According to transition-state theory on r2SCAN+rVV10, the reaction CH3* + H* → CH4(g) (recombinative desorption) at neighbouring atoms of two dimers in one row (Ge-CH3 and Ge-H) on Si(001) 2×1 surface without co-adsorbates (A = 2.36 nm² per surface cell) (remark: this method missed its lab check on barriers; the reference surface relaxed to a lower form) has a log10 of the rate constant in s⁻¹ at 400 °C of -4.1, a log10 of the rate constant in s⁻¹ at 600 °C of -0.2, a log10 of the rate constant in s⁻¹ at 800 °C of 2.3 and a log10 of the rate constant in s⁻¹ at 1000 °C of 4.0. At the transition-state theory on HSE06-D3(BJ)//r2SCAN+rVV10 level, the etch step (*O)3SiF + HF(g) + HF(g) → (*O)2SiF2 + *OH + HF(g) (HF breaking the Si-O back bond, with a second HF as the proton's relay) on F/α-cristobalite SiO2(101) at a coverage of 4.9 nm⁻² (simulation cell of 1.63 nm²) (remark: r2SCAN+rVV10 missed its lab check on barriers) shows a log10(k/s⁻¹) for barrier crossing from the adsorbed state at 25 °C of -5.0, a log10(k/s⁻¹) for barrier crossing from the adsorbed state at 250 °C of 1.8 and a log10(k/s⁻¹) for barrier crossing from the adsorbed state at 600 °C of 5.3. According to transition-state theory on RPBE//r2SCAN+rVV10, the reaction O-H* + O-Hf(NMe2)3* → (O)2Hf(NMe2)2* + HNMe2 (later ligand exchange; following O-H* + Hf(NMe2)4 → O-Hf(NMe2)3* + HNMe2; the grafted Hf is bonded to two O of the surface) on hydroxylated monoclinic HfO2(-111) surface with terminal and bridging OH densities of 2.3 and 2.3 nm⁻², respectively (A = 1.31 nm² per surface cell) (remark: r2SCAN+rVV10 missed its lab check on barriers; the products lie above the transition state) has a log10 of the rate constant in s⁻¹ at 100 °C of 0.0, a log10 of the rate constant in s⁻¹ at 200 °C of 2.8, a log10 of the rate constant in s⁻¹ at 300 °C of 4.7 and a log10 of the rate constant in s⁻¹ at 400 °C of 6.0. According to transition-state theory on rev-vdW-DF2//r2SCAN+rVV10, the reaction SiH2Cl* → SiH2* + Cl* (further dissociation; following SiH2Cl2 → SiH2Cl* + Cl*; the grafted Si is bonded to three Mo of the surface) on clean Mo(110) (A = 1.12 nm² per surface cell) (remark: not checked against measurements) has a log10 of the rate constant in s⁻¹ at 100 °C of 10.4, a log10 of the rate constant in s⁻¹ at 200 °C of 10.8, a log10 of the rate constant in s⁻¹ at 300 °C of 11.2 and a log10 of the rate constant in s⁻¹ at 400 °C of 11.4. At the transition-state theory on HSE06-D3(BJ)//r2SCAN+rVV10 level, the etch step (*Si)GeHCl2 + HF(g) + H2O(g) → *SiH + GeHCl2F(g) + H2O(g) (HF breaking the last Ge-Si back bond, with H2O as the proton's relay) on Si(111), with one H on each top Si atom (1.15 nm² cell) (remark: r2SCAN+rVV10 missed its lab check on barriers) shows a log10(k/s⁻¹) for barrier crossing from the adsorbed state at 25 °C of -25.6, a log10(k/s⁻¹) for barrier crossing from the adsorbed state at 250 °C of -10.0 and a log10(k/s⁻¹) for barrier crossing from the adsorbed state at 600 °C of -1.7. According to transition-state theory on r2SCAN+rVV10, the reaction BH3(g) → BH2* + H* (dissociative adsorption) at two bonded surface atoms (bare Ge and bare Ge) on otherwise H-covered Ge(110) (1.36 nm² cell) (remark: this method missed its lab check on barriers) has a log10 of the rate constant in s⁻¹ from the start of the path at 300 °C of 10.0, a log10 of the rate constant in s⁻¹ from the start of the path at 400 °C of 10.3 and a log10 of the rate constant in s⁻¹ from the start of the path at 500 °C of 10.5. According to transition-state theory on r2SCAN+rVV10, the etch step *La + *OH + HBr(g) → *La-Br + H2O(g) (HBr turning OH into H2O) on hydroxylated hexagonal La2O3(0001), with 10.0 OH per nm² (surface area of 1.20 nm² per cell) (remark: not checked against measurements; a higher saddle may lie on the way; a lower path may exist; the products lie above the transition state; the saddle covers only a later part of the step; the saddle may be that of another motion; the surface has many forms, and lower ones may exist; the surface is metastable, as it has a lower form) has a log10 of the rate constant of crossing the barrier in s⁻¹ from the start of the path, 25 °C of -0.3, a log10 of the rate constant of crossing the barrier in s⁻¹ from the start of the path, 250 °C of 5.4 and a log10 of the rate constant of crossing the barrier in s⁻¹ from the start of the path, 600 °C of 8.5. At the transition-state theory on RPBE//r2SCAN+rVV10 level, the reaction As (adatom) + Si (top layer) → As (top layer) + Si (adatom) (an adatom's exchange into the top layer) on clean Si(001)-2×1 at an in-plane strain of −1.5% (A = 2.29 nm² per surface cell) (remark: not checked against measurements) shows a log10 of the rate constant in s⁻¹ at 400 °C of 5.9, a log10 of the rate constant in s⁻¹ at 600 °C of 7.6, a log10 of the rate constant in s⁻¹ at 800 °C of 8.6 and a log10 of the rate constant in s⁻¹ at 1000 °C of 9.3. At the transition-state theory on rev-vdW-DF2//r2SCAN+rVV10 level, the reaction Ga(C2H5)3(g) → Ga(C2H5)2* + C2H5* (dissociative adsorption) at the two atoms of one dimer (bare As and bare As) on clean GaAs(001)-c(4×4)β (the dimer is the middle one of its block, 1.28 nm² cell) (remark: r2SCAN+rVV10 missed its lab check on barriers) shows a log10(k/s⁻¹) from the adsorbed state at 400 °C of 1.8, a log10(k/s⁻¹) from the adsorbed state at 550 °C of 3.7 and a log10(k/s⁻¹) from the adsorbed state at 700 °C of 5.0. At the transition-state theory on HSE06-D3(BJ)//r2SCAN+rVV10 level, the reaction HfCl3* → HfCl2* + Cl* (further dissociation; following HfCl4 → HfCl3* + Cl*; the grafted Hf is bonded to two O of the surface) on bare monoclinic ZrO2(-111) (1.33 nm² cell) (remark: not checked against measurements) shows a log10 of the rate constant in s⁻¹ at 100 °C of 2.3, a log10 of the rate constant in s⁻¹ at 200 °C of 4.5, a log10 of the rate constant in s⁻¹ at 300 °C of 5.9 and a log10 of the rate constant in s⁻¹ at 400 °C of 6.9. According to transition-state theory on RPBE//r2SCAN+rVV10, the ligand transfer F* + AlCl(CH3)2 → Cl* + AlF(CH3)2, which hands Cl to a top Al atom (originally bonded to 6 F) on 6-coordinate surface site on α-AlF3(01-12) (surface area of 1.92 nm² per cell) (remark: r2SCAN+rVV10 missed its lab check on barriers; a higher saddle may lie on the way; a lower path may exist; the products lie above the transition state) has a log10(k/s⁻¹) from the adsorbed state at 150 °C of -2.1, a log10(k/s⁻¹) from the adsorbed state at 250 °C of 0.7 and a log10(k/s⁻¹) from the adsorbed state at 350 °C of 2.6. At the transition-state theory on rev-vdW-DF2//r2SCAN+rVV10 level, the reaction N-H* + AlCl3 → N-AlCl2* + HCl (first ligand exchange) on β-Si3N4(0001) with mixed NH2 (6.0 per nm²) and NH (6.0 per nm²) termination (A = 1.50 nm² per surface cell) (remark: r2SCAN+rVV10 missed its lab check on barriers; the products lie above the transition state; the saddle may be that of another motion) shows a log10(k/s⁻¹) from the adsorbed state at 100 °C of -3.6, a log10(k/s⁻¹) from the adsorbed state at 200 °C of -0.1, a log10(k/s⁻¹) from the adsorbed state at 300 °C of 2.2 and a log10(k/s⁻¹) from the adsorbed state at 400 °C of 3.9. At the transition-state theory on rev-vdW-DF2//r2SCAN+rVV10 level, the reaction SiH2Cl2(g) → SiH2Cl* + Cl* (dissociative adsorption) at the two atoms of one dimer (bare Si and bare Si) on H-terminated Si(001)-(2×1) apart from the reaction site, with one C atom in the nearest equivalent top-layer site not bonded to the reaction site (A = 2.36 nm² per surface cell) (remark: r2SCAN+rVV10 missed its lab check on barriers) shows a log10(k/s⁻¹) from the adsorbed state at 800 °C of 11.0 and a log10(k/s⁻¹) from the adsorbed state at 1000 °C of 11.1. At the transition-state theory on r2SCAN+rVV10 level, the reaction H* + H* → H2(g) (recombinative desorption) at the two atoms of one dimer (Si-H and Si-H) on Si(001)-(2×1), otherwise clean, 1 subsurface Ga atom under the site (A = 2.36 nm² per surface cell) (remark: this method missed its lab check on barriers) shows a log10 of the rate constant in s⁻¹ at 400 °C of -4.9, a log10 of the rate constant in s⁻¹ at 600 °C of -0.7, a log10 of the rate constant in s⁻¹ at 800 °C of 2.0 and a log10 of the rate constant in s⁻¹ at 1000 °C of 3.8. According to transition-state theory on RPBE//r2SCAN+rVV10, the etch step *IrO + *O → IrO2(g) (the Ir is an adatom, and takes O from the terrace) on Ir(111) + 3.9 O nm⁻² (terrace) (surface area of 1.02 nm² per cell) (remark: not checked against measurements; a higher saddle may lie on the way; the products lie above the transition state) has a log10 of the rate constant for crossing the barrier (in s⁻¹) at 25 °C of 0.9, a log10 of the rate constant for crossing the barrier (in s⁻¹) at 250 °C of 6.1 and a log10 of the rate constant for crossing the barrier (in s⁻¹) at 600 °C of 8.9. According to transition-state theory on RPBE//r2SCAN+rVV10, the reaction As (second layer) + Ge (top layer) → As (top layer) + Ge (second layer) (direct exchange between the top two layers; the two bonded atoms swap places directly, with no adatom or vacancy to help) on clean Si(001)-(2×1) with a top layer of Ge (A = 2.36 nm² per surface cell) (remark: not checked against measurements; its electronic state is in doubt) has a log10 of the rate constant in s⁻¹ at 400 °C of 3.9, a log10 of the rate constant in s⁻¹ at 600 °C of 6.1, a log10 of the rate constant in s⁻¹ at 800 °C of 7.4 and a log10 of the rate constant in s⁻¹ at 1000 °C of 8.4. According to transition-state theory on HSE06-D3(BJ)//r2SCAN+rVV10, the reaction N-AlMe2* + NH3 → N-AlMe(NH2)* + CH4 (co-reactant's ligand exchange; following N-H* + AlMe3 → N-AlMe2* + CH4; the grafted Al is bonded to one N and one NH2 of the surface) on AlN(10-10) fully covered by NH2 on the top Al sites and H on the top N sites, one per site (A = 0.93 nm² per surface cell) (remark: r2SCAN+rVV10 missed its lab check on barriers; a higher saddle may lie on the way) has a log10(k/s⁻¹) from the adsorbed state at 300 °C of -1.3 and a log10(k/s⁻¹) from the adsorbed state at 400 °C of 0.8. According to transition-state theory on r2SCAN+rVV10, the reaction CH3* + H* → CH4(g) (recombinative desorption) at two bonded surface atoms (Ga-CH3 and N-H) on otherwise bare GaN(10-10) surface under −3.0% biaxial strain (A = 1.24 nm² per surface cell) (remark: this method missed its lab check on barriers) has a log10 of the rate constant in s⁻¹ at 700 °C of 1.0, a log10 of the rate constant in s⁻¹ at 900 °C of 3.1 and a log10 of the rate constant in s⁻¹ at 1100 °C of 4.6. According to transition-state theory on HSE06-D3(BJ)//r2SCAN+rVV10, the reaction H* + H* → H2(g) (recombinative desorption) at the two atoms of one dimer (Si-H and Si-H) on otherwise bare Si(001)-2×1 with one Sn atom in the nearest like top site that isn't bonded to the site (A = 2.36 nm² per surface cell) (remark: r2SCAN+rVV10 missed its lab check on barriers) has a log10 of the rate constant in s⁻¹ at 400 °C of -4.1, a log10 of the rate constant in s⁻¹ at 600 °C of 0.0, a log10 of the rate constant in s⁻¹ at 800 °C of 2.5 and a log10 of the rate constant in s⁻¹ at 1000 °C of 4.3. At the transition-state theory on r2SCAN+rVV10 level, the reaction O-H* + O-MoO2Cl* → (O)2MoO2* + HCl (later ligand exchange; following O-H* + MoO2Cl2 → O-MoO2Cl* + HCl; the grafted Mo is bonded to one O and one OH of the surface) on OH-terminated amorphous InGaZnO4 (6.9 OH/nm²) (A = 1.16 nm² per surface cell) (remark: this method missed its lab check on barriers; one patch of a glass that a learned potential made; the products lie above the transition state) shows a log10 of the rate constant in s⁻¹ at 100 °C of 4.6, a log10 of the rate constant in s⁻¹ at 200 °C of 6.2, a log10 of the rate constant in s⁻¹ at 300 °C of 7.3 and a log10 of the rate constant in s⁻¹ at 400 °C of 8.0.